r2SCAN+U run on PbCr2TeO8 in No. 65 finished: bulk modulus K = 202 GPa
r²SCAN run on YTiSbO6 in No. 149 finished: calculated band gap = 3.40 eV
HSE run on Zn2Si2AsP3 in C2 finished: calculated E_g (direct) = 1.89 eV
r²SCAN run on BaGa2H2 in No. 164 finished: calculated band gap = 0.00 eV
r²SCAN run on Zn2In2O5 in Cm finished: cell volume per atom = 12.9 Å³ per atom
r²SCAN run on Nd2Pd2O5 in P42/m finished: phonon thermal conductivity κ_ph in the direction where it is highest, from the Boltzmann equation with r2SCAN at 300 K = 9.63 W/(m·K)
r²SCAN run on ZnZrN2 in No. 33 finished: calculated band gap = 2.98 eV
r2SCAN+rVV10 run on PbSbTe3 in No. 160 finished: crystallographic density D_x = 7.18 g cm⁻³, energy above the lowest-energy combination of other phases = 76 meV/atom, cohesive energy (E_coh) = 2.87 eV per atom, DOS at the Fermi level = 0.66 per eV per atom
r²SCAN run on Ga2GeO5 in P-1 finished: crystallographic density D_x = 5.74 g cm⁻³, energy above the lowest-energy combination of other phases = 12 meV/atom, cohesive energy (E_coh) = 4.94 eV per atom; vs measured: Ga2GeO5 (Pnnm): density 4.98 g/cm³
r²SCAN run on Ho2HgPb3 in No. 65 finished: crystallographic density D_x = 11.94 g cm⁻³, energy above the lowest-energy combination of other phases = -8 meV/atom, DOS at the Fermi level = 0.46 per eV per atom
a fit to the RPA's screening (on r2SCAN's bands) run on GaGeSe in No. 166 finished: inverse range of the dielectric screening = 1.19 Å⁻¹
Boltzmann equation in the hybrid HSE06 run on FeTa2O6 in P42/mnm (remark: without scattering by spins) finished: κ_L,max/κ_L,min at 300 K (HSE06, BTE) = 1.21, phonon thermal conductivity κ_ph in the direction where it is lowest, from the Boltzmann equation with HSE06 at 300 K = 5.13 W/(m·K), average lattice thermal conductivity at 300 K (HSE06) = 5.84 W/(m·K)
r²SCAN run on SrPd4P2 in P42/mnm, (100) surface finished: γ_surf = 1.04 J/m²
r²SCAN run on Sm2Cr2Fe15 in No. 166 finished: cell volume per atom = 13.9 Å³ per atom
r²SCAN run on KGd2CuSe4 in Cmcm finished: largest atom-resolved magnetic moment = 6.98 μB, volume magnetization μ_0M = 0.00 T, energetic preference for ferromagnetism over the lowest-lying alternative ordering = -4 meV per magnetic atom
Boltzmann equation in r2SCAN run on double perovskite Sr2CaWO6 in No. 14 finished: coherence fraction κ_C/(κ_P + κ_C) at 300 K from r2SCAN BTE calculations = 15.51 %, r2SCAN Boltzmann-transport lattice thermal conductivity anisotropy (highest/lowest direction) at 300 K = 1.17, 300 K lattice thermal conductivity (LTC) in the lowest-κ direction from r2SCAN Boltzmann transport calculations = 2.49 W/(m·K), r2SCAN BTE mode-averaged phonon linewidth normalized by frequency at 300 K = 3.37 %, directionally averaged lattice contribution to the thermal conductivity at 300 K (DFT, r2SCAN) = 2.67 W/(m·K)